Calculated properties

At the DFT-PBEsol level, PtIr3 (P63/mmc) shows a V/N of 14.4 Å^3/atom.

According to DFT (LDA), the neutral P vacancy in Al2NP (R3m) (supercell size: 28 atoms) has a M_tot per cell of 0.926 μB and a largest atomic spin magnetic moment of 0.113 μB.

According to HSE06@PBE, the (010) facet of ZnCdMgO3 (Cm) (d_slab = 8.3 Å) has a calculated band-gap energy of 2.91 eV.

At the DFT-PBEsol level, the (11-20) facet of L11 PtCo (R-3m) (d_slab = 5.3 Å) shows a surface energy γ of 2.37 J/m^2.

At the MS2 level, an atomically thin sheet of GaInSe2 (R3m) (N = 2 layers) (remark: doubtful) shows an EA of 4.62 eV.

According to DFT-PBE, a Sb dopant on a S site in potassium dithioferrate (C2/c) (on 1 of 16 sublattice sites) has an a of 7.128 Å, a length of lattice vector b of 11.54 Å, a c-axis length of 5.318 Å, an average nearest-neighbor distance at the 2-coordinate dopant site of 2.521 Å and a per-atom volume change ΔV/V_0 of 1.313 %.

At the DFT-PBEsol level, the (010) surface of ScAlN2 (Pna21) (3.4 Å film) shows a surface energy γ of 1.71 J/m^2.

At the DFT (LDA) level, a (001) film of MgCuAl2 (about 11 Å thick, with Ga for the outermost Al) shows a work function φ of 4.60 eV.

At the DFT-PBEsol level, Ga2AlAs3 (P3m1) shows an a of 4.024 Å and a c-axis length of 9.846 Å.

According to WC, a (111) slab of rhodium (approximately 11 Å thick, with Au on the outermost Rh sites) has an average DOS within approximately ±0.2 eV of the Fermi level of 1.063 states/eV per atom.

According to PET-OMat-S (machine-learned potential), HfGe2Si3N8 (Cm) has a Debye temperature from elastic constants of 773.5 K.

According to SevenNet-l3i5+D3(BJ) (machine-learned potential), In3Ga3S2Se4 (Cm) has a lowest zone-center optical phonon frequency (negative if imaginary) of 36.21 cm⁻¹.

At the WC level, HfZr3CN3 (P3m1) shows an average DOS within approximately ±0.4 eV of the Fermi level of 0.263 states/eV per atom.

Experiment gives SiC (3C, F-43m) a smallest direct gap of 6.0 eV (298 K). At the DFT-HSE06 level, 2H-silicon carbide shows a calculated minimum direct band gap of 5.057 eV.

According to PW91, the (10-10) facet of AgKBr2 (P-3m1) (d_slab = 11.0 Å) has an EA of 3.16 eV.

At the DFT-r2SCAN level, the (110) facet of MgAgAs-type PbAuY (d_slab = 4.8 Å) shows an ionization potential (IP) of 3.83 eV.

According to DFT-PBEsol, the (001) facet of PbCl2-type barium bromide (d_slab = 19.7 Å) has a surface energy γ of 0.24 J/m^2.

At the WC level, an Al dopant on a Cd site in cadmium sulfide (I4/mmm) (+3% (001) epitaxial strain, dopant fraction 1/16) (remark: doubtful: it includes the strain energy of another functional's geometry) shows a substitutional energy of -1.07 eV.

At the SevenNet-l3i5 (machine-learned potential) level, ZnMg3Si4N8 (R-3m) shows a VRH shear modulus G of 120.0 GPa, a modulus of elasticity (Hill average) of 304.5 GPa, a single-crystal elastic constant C11 of 465.4 GPa, a single-crystal elastic constant C12 of 173.7 GPa, a single-crystal elastic constant C13 of 65.22 GPa and a single-crystal elastic constant C33 of 448.6 GPa.

At the HSE06@PBE level, neutral Sn on the Hg site in SnHgCdS4 (I-4) (supercell size: 35 atoms) shows a calculated maximum gap around the Fermi energy of 1.062 eV and a calculated gap between the highest occupied and lowest unoccupied levels of 1.062 eV.

According to DFT-r2SCAN, a Zn dopant on an Al site (site 2 of 3) in Al3Ga3N5P (P3m1) (on 1 of 9 sublattice sites) has an a of 3.238 Å, a c-axis length of 16.24 Å, an average nearest-neighbor distance at the 4-coordinate dopant site of 2.081 Å and a per-atom volume change ΔV/V_0 of 0.422 %.

According to DFT-PBE, the (11-20) facet of ZnMgSe2 (R3m) (d_slab = 8.3 Å) has an ionization potential (IP) of 5.97 eV.

At the optB88-vdW level, an atomically thin sheet of Janus PtSSe (N = 3 layers) shows a calculated band-gap energy of 0.25 eV.

At the rVV10 level, Li2HfO3 (C2/m) shows a calculated band-gap energy of 4.11 eV.